Formula  Space group  System  Method  Remark  Mean electron mass [electron masses]
monoclinic NbO₅Ta  No. 6  +0.8% biaxial strain in the (001) plane  PBEsol  doubtful  0.44